With PBE, we obtain for rock-salt PbTe (space group Fm-3m, #225) (remark: doubtful: it includes the strain energy of another functional's geometry) an enthalpy of formation of -0.40 eV atom⁻¹. Experiment gives PbTe (Fm-3m) a formation enthalpy of -70.7 kJ/mol (298 K).

With PBEsol, we obtain for PbSiAs2 (space group P3m1, #156) an enthalpy of formation of 0.26 eV atom⁻¹.

With PBEsol, we obtain for Gd2AuSb4 (space group P-4m2) an enthalpy of formation of -0.77 eV atom⁻¹.

Calculations on CuIn4 (space group I4/mmm) with r²SCAN yield an enthalpy of formation of 0.06 eV atom⁻¹.

Calculations on AlTi4Si3 (space group I4/mmm, #139) with SCAN (remark: doubtful: it includes the strain energy of another functional's geometry) yield an enthalpy of formation of -0.51 eV atom⁻¹.

With r²SCAN, we obtain for Ca4CsAsO3 (space group P-6m2, #187) an enthalpy of formation of -2.11 eV atom⁻¹.

With SevenNet-l3i5 (machine-learned potential), we obtain for WS3 (space group Pm-3m, #221) (remark: doubtful: it includes the strain energy of another functional's geometry) an enthalpy of formation of 0.16 eV atom⁻¹.

Calculations on HgPbSSe (space group Pmm2, #25) with PET-MAD-S 1.6 (machine-learned potential) yield an enthalpy of formation of -0.36 eV atom⁻¹.

With r²SCAN, we obtain for ZnPbSeTe (space group P3m1, #156) an enthalpy of formation of -0.50 eV atom⁻¹.

With PET-OMAD-S+D3(BJ) (machine-learned potential), we obtain for ordered In0.25Ga0.75Se0.25S0.75 (space group P3m1, #156) an enthalpy of formation of -0.62 eV atom⁻¹.

Calculations on a sheet of W3S5Se with PBEsol yield an enthalpy of formation of -0.86 eV atom⁻¹.

With PBEsol, we obtain for Zn4TeO7 (space group F-43m, #216) (remark: doubtful: it includes the strain energy of another functional's geometry) an enthalpy of formation of -1.26 eV atom⁻¹.

Calculations on WGeC2 (space group P3m1, #156) with MACE-MPA-0 (machine-learned potential) yield an enthalpy of formation of 0.41 eV atom⁻¹.

With optB88-vdW, we obtain for PtRuPd2Ge4 (space group Pm, #6) an enthalpy of formation of -0.38 eV atom⁻¹.

Calculations on W2S3Te (space group P3m1) with LDA (remark: doubtful: it includes the strain energy of another functional's geometry) yield an enthalpy of formation of -0.75 eV atom⁻¹.

Calculations on AlB7N8 (space group P-6m2, #187) with PET-OMat-S (machine-learned potential) (remark: doubtful: it includes the strain energy of another functional's geometry) yield an enthalpy of formation of -0.88 eV atom⁻¹.

With PBEsol, we obtain for ordered BaZr0.5Ti0.5O3 (space group P4mm, #99) an enthalpy of formation of -3.28 eV atom⁻¹.

Calculations on AlGa2In3Sb6 (space group Cm, #8) with LDA yield an enthalpy of formation of -0.12 eV atom⁻¹.

With PBEsol, we obtain for Al2YLaO6 (space group R32, #155) an enthalpy of formation of -3.44 eV atom⁻¹.

With PBEsol, we obtain for LaAgOTe (space group P3m1) an enthalpy of formation of -1.50 eV atom⁻¹.

Calculations on ScYO3 (space group R3c) with LAK (remark: doubtful: it includes the strain energy of another functional's geometry) yield an enthalpy of formation of -3.89 eV atom⁻¹.

With PET-OMat-S (machine-learned potential), we obtain for SnCsBrCl2 perovskite (space group P4/mmm, #123) an enthalpy of formation of -1.54 eV atom⁻¹.

With PET-MAD-S 1.6 (machine-learned potential), we obtain for Sn2Cu2Th (space group P4/nmm, #129) an enthalpy of formation of -0.36 eV atom⁻¹.

With PBE, we obtain for ordered Ta0.5Nb0.5O2 (space group Cmmm, #65) an enthalpy of formation of -2.58 eV atom⁻¹.

Calculations on ordered Ge0.5Si2.5N4 (space group I-4, #82) with rev-vdW-DF2 yield an enthalpy of formation of -0.95 eV atom⁻¹.

With PBE, we obtain for Cu3In3Sn2 (space group P4mm) an enthalpy of formation of 0.12 eV atom⁻¹.

With LDA, we obtain for FeZnBaH6 (space group F-43m, #216) an enthalpy of formation of -0.21 eV atom⁻¹.

Calculations on BaGe (space group P63/mmc) (started as wurtzite) with r²SCAN yield an enthalpy of formation of 0.20 eV atom⁻¹.

Calculations on Pb7Si3 (space group R3m) with r²SCAN (remark: doubtful: it includes the strain energy of another functional's geometry) yield an enthalpy of formation of 0.39 eV atom⁻¹.

With LDA, we obtain for FeNbTe4 (space group P2/m) (remark: doubtful: it includes the strain energy of another functional's geometry) an enthalpy of formation of -0.14 eV atom⁻¹.

Calculations on AlIn2As2Sb (space group Imm2, #44) with r²SCAN yield an enthalpy of formation of -0.36 eV atom⁻¹.

Calculations on ZnAuSc (space group P63/mmc, #194) with PBE yield an enthalpy of formation of -0.62 eV atom⁻¹.